According to r2SCAN, of the electrons alone, at long wavelengths, sodium lanthanum titanate (NaLaTi2O6) in R32, no. 155 has an index of refraction (n) of 2.423 and a linear birefringence of 0.022.
According to r2SCAN, of the electrons alone, at long wavelengths, BiGaO3 in R3c, no. 161 has an index of refraction (n) of 2.349 and a linear birefringence of 0.066.
According to r2SCAN, of the electrons alone, at long wavelengths, K2TaNbO6 in Cm, no. 8 has an index of refraction (n) of 2.211 and a linear birefringence of 0.054. As measured, KTa0.5Nb0.5O3 (alloy) has a refractive index of 2.275 (film, at 488 nm).
At the r2SCAN, of the electrons alone, at long wavelengths level, Sc2CBr2 in R-3m, no. 166 shows an index of refraction (n) of 2.693 and a linear birefringence of 0.720.
According to r2SCAN, of the electrons alone, at long wavelengths, ScAlCO in R-3m, no. 166 has an index of refraction (n) of 2.798 and a linear birefringence of 0.296.
At the r2SCAN, of the electrons alone, at long wavelengths level, Li3BN2 in P42/mnm shows an index of refraction (n) of 1.909 and a linear birefringence of 0.060.
At the r2SCAN, of the electrons alone level, cubic sodium metatantalate in Pm-3m, no. 221 shows an index of refraction (n) of 2.155 and a linear birefringence of 0.000.
According to r2SCAN, of the electrons alone, at long wavelengths, Zn2PoO3Br2 in Pccn, no. 56 has an index of refraction (n) of 2.047 and a linear birefringence of 0.091.